We ran r2SCAN on Na3Y3Se5S (Cm) and found that its shortest Na–X distance (X in the first shell) is 2.989 Å and its longest Na–X distance (X = first-shell neighbor) is 3.069 Å.
When Na₂TaNbO₆ (R3, No. 146) (+2% (0001) biaxial strain) is calculated with r2SCAN (remark: doubtful), the shortest Na–X distance (X in the first shell) is 2.473 Å and the longest Na–X distance (X = first-shell neighbor) is 2.601 Å.
We ran PBEsol on NaVO₂ (C2/m, No. 12) and found that its shortest Na–X distance (X in the first shell) is 2.320 Å and its longest Na–X distance (X = first-shell neighbor) is 2.321 Å.
When α-sodium hydroxide is calculated with r2SCAN (remark: doubtful), the shortest Na–X distance (X in the first shell) is 2.275 Å.